First-principles data

S-decorated O vacancy near the interface of amorphous HfO2 on amorphous In2O3, 5.4 angstroms inside the HfO2 (amorphous) from interface 1
functional: r2SCAN
remark: one site in one model; one charge is only metastable; the same calculation in HSE06 missed its lab check
thermodynamic charge-state transition energy (+2/+1) measured from the valence band top of amorphous In2O3: 1.30 eV